DFT results

Task: estimate the MACE-MPA-0 (machine-learned potential) result for ordered AgTa0.5Nb0.5O3 (R3).
Answer: bulk modulus 123 GPa

Task: estimate the HSE06 result for NbBi (I41md) (+0.8% biaxial strain in the (001) plane) (remark: doubtful: the step to a band edge, which was taken from another method's bands, may not hold here).
Answer: calculated band gap Eg 0.00 eV